First-principles data

We ran DFT (r2SCAN) on Ti$_{3}$AuZn$_{2}$ (P4/mmm) and found that its imaginary part of the interband dielectric function at 3 eV is 13 and its imaginary part of the interband dielectric function at 5 eV is 7.1.